* Ta2SiTe2, 2D sheet: GGA-PBE work function 3.91 eV